1. CsN2F [C2/m]: r²SCAN+rVV10 smallest nitrogen–nitrogen separation d_min 1.09 Å, shortest Cs–F distance 2.88 Å
2. Fe2Co13 [P-1]: DFT-r2SCAN volume 11 Å3/atom
3. Sr2MgZn4Si3 [P-4m2]: DFT-r2SCAN imaginary dielectric function ε2 (interband only) at 0.5 eV 16, imaginary dielectric function ε2 (interband only) at 0.75 eV 13, imaginary dielectric function ε2 (interband only) at 1 eV 15, imaginary dielectric function ε2 (interband only) at 1.25 eV 13, imaginary dielectric function ε2 (interband only) at 1.5 eV 19, imaginary dielectric function ε2 (interband only) at 2 eV 22
4. Dy2ErIn3Te6 [C2/m]: DFT-HSE06 (remark: 4f levels left out) theoretical energy gap 0.2 eV
5. Ca2NiRhO6 [C2/m]: r²SCAN+U density-of-states mass of conduction electrons 3.6 m₀, CB effective density of states at 300 K 1.7e+20 cm^-3, energy distance to the next-lowest conduction band with the same spin orientation 0.18 eV, hole effective mass mp* 6.6 m₀, hole density-of-states effective mass 10 m₀, effective valence band density of states (300 K) 8.2e+20 cm^-3
6. Rh2Ge3 [C2/m]: DFT-r2SCAN Fermi-level density of states 0.34 per eV per atom
7. Li2AgAl [F-43m]: DFT-r2SCAN mean ε2 over 800–2500 nm (interband only, no Drude term) 13
8. Ca2RhIrGe2 [Ibam]: DFT-r2SCAN C_abs/V of a small sphere in water (400–700 nm) 19 μm²/μm³, C_abs/V of a small sphere in water (700–1350 nm) 6.3 μm²/μm³
9. La4AuN2 [Cmcm]: DFT-r2SCAN La 5d PDOS per atom integrated over occupied states 1.8, centroid of the occupied La 5d PDOS (EF = 0) -1.95 eV, La 4f PDOS per atom integrated over occupied states 0.2, centroid of the occupied La 4f PDOS (EF = 0) -2.04 eV, Au 5d PDOS per atom integrated over occupied states 9.5, centroid of the occupied Au 5d PDOS (EF = 0) -4.97 eV
10. Ti2CoNiPt2Al2 [P-4m2]: DFT-r2SCAN average Bader charge of Ti 1.52 e, average Bader charge of Co -0.58 e, average Bader charge of Ni -0.77 e, average Bader charge of Pt -2.68 e, average Bader charge of Al 1.84 e
11. CdMnO2Cl [P2_1/m]: r²SCAN+U electric field gradient Vzz at Cl 3.65 ×10²¹ V/m², Cl quadrupolar asymmetry parameter ηQ 0.86, modulus of the chlorine nuclear quadrupole coupling e²Qq/h 7.22 MHz, max. NQR freq. (Cl) 4.03 MHz
12. CaRh4Sn6 [I-42m], 119Sn Mössbauer spectrum: DFT-r2SCAN mean isomer shift δ with respect to CaSnO3 or SnO2 1.90 mm/s
13. Sc3AsP2 [P-3m1]: DFT-r2SCAN elastic tensor component C11 182 GPa, elastic tensor component C12 50.7 GPa, elastic tensor component C13 63.2 GPa, elastic tensor component C33 170 GPa, elastic tensor component C44 78.4 GPa, elastic tensor component C14 17.1 GPa
14. C17H16N4 [Pc]: r²SCAN+rVV10 shifted to the HSE06 gap nb(589 nm) 5.94, principal refractive index at 589 nm (axis inclined 4° to c) 1.11, refractive index (589 nm, nearly ⊥ bc plane) 2.18
15. CsRbLi4Sb2 [Pmm2]: r²SCAN+rVV10 shifted to the HSE06 gap real part of the refractive index for E ∥ a at 589 nm 2.85, nb(589 nm) 3.14, refractive index along the c axis at 589 nm 3.05
16. ScCoAl4 [Pmma]: DFT-r2SCAN elastic shear modulus 76.8 GPa, Young's modulus 187 GPa, negative ratio of transverse to axial strain 0.22, mass per unit volume 3.70 g cm⁻³, bulk modulus 110 GPa, universal elastic anisotropy index 0.24